First-principles data

At the r²SCAN level, orthorhombic SZO [Pnma] shows an average on-site IFC (Sr) of 106 N/m, an average on-site IFC (Zr) of 353 N/m and an average on-site IFC (O) of 166 N/m.